DFT results

With r2SCAN+D3(BJ), we obtain for ordered Sr0.5Ca0.5I2 (P2/m, monoclinic) ((100)-plane biaxial strain: +2%) a calculated band gap of 3.97 eV. Calculations on Co6SiGe2 (P-62m, hexagonal) with HSE06 (remark: doubtful) yield a volume of 12.7 Å³/atom. With PBEsol, we obtain for ordered Ga0.25Al0.75N (Cm, monoclinic) a transverse speed of sound in a polycrystal of 5.378 km/s and an elastic Debye temperature of 807.6 K. With vdW-DF3-opt2, we obtain for Pt3IrSi2 (platinum iridium silicide) (Cm, monoclinic) a density of states within about 0.2 eV of the Fermi level of 0.183 states/eV per atom.